Simulation summary

* post-reaction complex for the gas-phase ligand metathesis InF<sub>3</sub> + In(CH<sub>3</sub>)<sub>3</sub> → In(CH<sub>3</sub>)F<sub>2</sub> + In(CH<sub>3</sub>)<sub>2</sub>F, singlet spin state: ωB97X-D3(BJ) In-F distance (bond that the reaction breaks) 2.09 Å, In-F Mayer bond order (bond that the reaction breaks) 0.43, In-C distance (bond that the reaction breaks) 5.02 Å, In-C Mayer bond order (bond that the reaction breaks) 0.00, In-C distance (bond that the reaction forms) 2.11 Å, In-C Mayer bond order (bond that the reaction forms) 1.12
* Cu(111) (clean surface), C atom (bonded to H, 2 C and Ir; one of 5 alike) of intact adsorbed (1,3-cyclohexadiene)(methylcyclopentadienyl)iridium, 0.67 nm⁻² coverage: r2SCAN ΔSCF on r2SCAN+rVV10 geometries (remark: not checked against measurements; partly dissociated, with a bond stretched by over 18%) core-level C 1s binding-energy shift (relative to C bonded to H, 2 C and Ir in gaseous Ir(MeCp)(chd), a mean over 5 such atoms, after adding the adsorbate-free surface's work function) -0.79 eV, initial-state part of the C 1s shift (relative to C bonded to H, 2 C and Ir in gaseous Ir(MeCp)(chd), a mean over 5 such atoms, after adding the adsorbate-free surface's work function) 1.52 eV, final-state (screening) part of the C 1s shift (relative to C bonded to H, 2 C and Ir in gaseous Ir(MeCp)(chd), a mean over 5 such atoms, after adding the adsorbate-free surface's work function) -2.31 eV
* Os2Al3 (I4/mmm), free-standing 1.34 nm diameter [100] nanowire, 32 atoms per repeat, as Al19Os13: r²SCAN share of the bulk's bonds lost in the ideal cut (bonds of up to 3.2 Å) 19 %, share of undercoordinated atoms in the ideal cut 62 %
* a-InGaZnO (In:Ga:Zn = 4:1:1), O atom (bonded to 1 In, 1 Ga and 1 Zn at 1.82 to 2.10 Å), sample 5, generated by quenching, no defect introduced: LAK on r2SCAN geometries (remark: such values missed their lab check; a learned potential made the glass) quadrupole coupling C_Q of ¹⁷O 4.42 MHz
* zinc-blende SiGe (F-43m), B on Ge's site next to P on Ge's site, an ordered alloy, charge 0, Cs symmetry, local vibrational mode: the 3rd highest of 10: PBEsol at r2SCAN's lattice harmonic wavenumber (64-site cell, one k-point) 555 cm-1
* amorphous phase of GeSe, reaction Ge-Se + HF → Ge-F + H-Se of one molecule with one Ge-Se bond, for cleavage of one representative 2.37 Å bond between the attacked Ge, bound to 2 Se and 2 Ge, and the leaving Se, bridging 2 Ge at 107°: transition-state theory on r2SCAN+rVV10 (remark: not checked against measurements; a learned potential made the glass; other bonds change too; may be several orders of magnitude too high; no tunnelling or back reaction) log10 of the rate constant in s⁻¹ (once the molecule is beside the bond, 25 °C) 0.1, log10 of the rate per bond in s⁻¹ (in equilibrium with the gas at 1 bar, 25 °C) -11.7
* α-cristobalite SiO2(101) with 4.9 single silanols per nm², reaction O-AlMeCl* + H2 → O-AlHCl* + CH4 (co-reactant's ligand exchange; following O-H* + AlMe2Cl → O-AlMeCl* + CH4; the grafted Al is bonded to one O and one OH of the surface), 1.63 nm² cell: HSE06-D3(BJ)//r2SCAN+rVV10 calculated gap of the thin slab with its surface states (before the step) 6.39 eV, highest occupied level of the slab (before the step, relative to vacuum) -7.99 eV, lowest unoccupied level of the slab (before the step, relative to vacuum) -1.60 eV, calculated gap of the thin slab with its surface states (at the transition state) 5.34 eV, calculated gap of the thin slab with its surface states (after the step, with any gaseous product gone) 6.81 eV, highest occupied level of the slab (after the step, with any gaseous product gone, relative to vacuum) -8.45 eV
* surface decomposition of CH<sub>3</sub>CHCH* to CH<sub>2</sub>CHCH* + H* on the Al termination of NiAl(100): harmonic transition-state theory on rev-vdW-DF2 (remark: this method missed its lab check on barriers) log10 of the forward rate constant in s⁻¹ (200 °C) 4.0, log10 of the forward rate constant in s⁻¹ (300 °C) 5.6, log10 of the forward rate constant in s⁻¹ (400 °C) 6.7, log10 of the backward rate constant in s⁻¹ (300 °C, per site at unit coverages) 1.0